{"compound": "unpassivated germanium (100) in the p(2×2) tilted-dimer structure", "system": "surface Ge atom (bonded to 3 Ge, and to Zr of the adsorbate; 0.4 Å below the adsorbate-free surface's top heavy atom) beside the adsorbed product of the step ZrCp(NMe2)3 → Zr(C5H5)(NMe2)2* + NMe2*, areal coverage of 0.78 per square nanometer", "method": "r2SCAN ΔSCF on r2SCAN+rVV10 geometries", "remark": "its lab check passed, but had no case like this; a 3p hole stands in for the 3d one; the product may have lower forms", "binding energy E_b of the germanium 3d5/2 level with respect to the vacuum level of the surface without adsorbates (calibrated to one measured line) [eV]": 33.52, "binding energy offset of the germanium 3d5/2 photoemission peak from the substrate's own peak [eV]": -0.28, "initial-state term of ΔE_B(Ge 3d5/2) relative to the substrate line [eV]": -0.28, "relaxation contribution to the Ge 3d5/2 chemical shift with respect to the substrate peak [eV]": 0.00}
{"compound": "amorphous InGaO_x (In/Ga = 2/1)", "system": "In atom (bonded to 5 O; 3.89 Å from the defect) at an O vacancy (charge 0; the missing O was bonded to 1 In and 2 Ga; nearest metals Ga at 1.7 Å, Ga at 2.0 Å, In at 2.4 Å, In at 2.9 Å and Ga at 3.7 Å)", "method": "r2SCAN", "remark": "such values missed their lab check, which had only other elements; a learned potential made the glass; it may ionize in a larger cell", "¹¹⁵In nuclear quadrupole coupling constant (C_Q) [MHz]": 179, "electric field gradient asymmetry parameter": 0.78}
{"compound": "Si2 Ti1", "space_group": "Fddd", "system": "random distribution of Mo on the Ti sublattice, concentration 36% on the titanium sublattice, 11.9 per 100 sites overall", "method": "PBEsol", "density [g/cc]": 4.95, "ΔV/V_0 vs. the defect-free crystal with equal site count (uncertainty ≥ 0.5 percentage points) [%]": -1.6}
{"compound": "reaction Ir(C2H4)2(Cp)* → Ir(C2H4)(Cp)* + C2H4* on Si-terminated IrSi(011) (axes b < a < c)", "method": "harmonic transition-state theory on rev-vdW-DF2", "remark": "this method missed its lab check on barriers; the saddle has no imaginary mode on a rigid slab", "log10 k_fwd (s⁻¹) at 200 °C": 7.4, "log10 k_fwd (s⁻¹) at 300 °C": 8.9, "log10 k_fwd (s⁻¹) at 400 °C": 9.9, "log10 of the reverse rate coefficient in s⁻¹ per surface site at 300 °C, for unit coverages of the reacting species": -1.2, "log₁₀ of the surface reaction probability per collision from the gas phase at 300 °C": 0.0}
{"compound": "antipolar orthorhombic Pbca HfO2 with cation fractions of 12.5% scandium and 6.25% tungsten", "system": "σ = 0, single SQS configuration, Hf26Sc4W2O64", "method": "r2SCAN+rVV10", "effective coordination number of scandium": 6.8, "average first-shell bond length of Sc [Å]": 2.160, "effective coordination number of hafnium": 6.7, "average first-shell bond length of Hf [Å]": 2.128, "effective coordination number of tungsten": 6.4, "average first-shell bond length of W [Å]": 1.972}
{"compound": "the gas-phase dissociative electron attachment e⁻ + Se(NH2)(OtBu) → Se(NH2)⁻ + OtBu", "method": "B2GP-PLYP-D3(BJ)//ωB97X-D3(BJ)", "remark": "not checked against measurements", "0 K thermochemical limit for the reaction [eV]": 1.01}
{"compound": "β-ZrF4(100) + 1 ZrF4 unit", "system": "reaction Zr(NH2)3* + F* + NH3(g) → Zr(NH2)4* + HF(g) at the added Zr atom (originally bonded to 6 F), 1.54 nm² surface cell", "method": "rev-vdW-DF2//r2SCAN+rVV10", "remark": "not checked against measurements; a state may be metastable", "ligand-uptake reaction energy [eV]": 1.00}
{"compound": "amorphous GaZnO_x (Ga/Zn = 1/5)", "system": "O atom (bonded to 4 Zn; 3.42 Å from the defect) at an O vacancy holding one H (charge -1; as H on metal; the missing O was bonded to 4 Zn; nearest metals Zn at 1.6 Å, Zn at 1.8 Å, Zn at 2.1 Å, Zn at 2.3 Å and Zn at 3.1 Å)", "method": "HSE06 on r2SCAN geometries", "remark": "such values missed their lab check; a learned potential made the glass; it may ionize in a larger cell; metals trap two of the electrons, and in HSE06 such forms are almost never as stable as charge +1", "¹⁷O quadrupole coupling constant (C_Q) [MHz]": 2.41}
{"compound": "otherwise clean GaAs(111)A-2×2", "system": "reaction C(CH3)3* → H* + CH2C(CH3)2(g) (β-hydride elimination; the group's β H atom goes to a surface As atom that is bonded to its site) at two bonded surface atoms (Ga-C(CH3)3 and bare As), 1.66 nm² surface cell", "method": "transition-state theory on RPBE//r2SCAN+rVV10", "remark": "not checked against measurements", "lg(k/s⁻¹) at 400 °C": -2.1, "lg(k/s⁻¹) at 550 °C": 0.7, "lg(k/s⁻¹) at 700 °C": 2.6}
{"compound": "Ir(EtCp)(CO)2 + NH2 → Ir(cyclo[C(CH2CH2)CHCHCHCH])(CO)2 + NH3 in the gas phase", "method": "PW6B95-D3(BJ)//ωB97X-D3(BJ)", "remark": "the same calculation in ωB97M-V missed its lab check on activation energies", "ΔH‡(298 K) relative to separated reactants on the doublet surface [kJ/mol]": 20.3}
{"compound": "adsorbate-free Mo(110)", "system": "C atom (bonded to 3 H and N; one of 8 alike) of intact adsorbed Hf(NMe2)4, areal coverage of 0.89 per square nanometer", "method": "r2SCAN ΔSCF on r2SCAN+rVV10 geometries", "remark": "not checked against measurements; the hole is probably overscreened in this small cell; a charge-transfer final state, so the main line may lie higher", "core-level C 1s binding-energy shift (relative to C bonded to 3 H and N in gaseous Hf(NMe2)4, a mean over 8 such atoms, after adding the adsorbate-free surface's work function) [eV]": 0.31, "final-state (screening) part of the C 1s shift (relative to C bonded to 3 H and N in gaseous Hf(NMe2)4, a mean over 8 such atoms, after adding the adsorbate-free surface's work function) [eV]": -1.52}
{"compound": "amorphous InZnO_x (In/Zn = 5/1)", "system": "In atom (bonded to 6 O; 3.87 Å from the defect) at interstitial H (charge -1; as H on metal; nearest metals Zn at 1.8 Å, In at 2.0 Å, In at 3.3 Å, In at 3.3 Å and In at 3.4 Å)", "method": "LAK on r2SCAN geometries", "remark": "such values missed their lab check, which had only other elements; a learned potential made the glass; usually not the lowest form at this charge", "¹¹⁵In nuclear quadrupole coupling constant (C_Q) [MHz]": -268}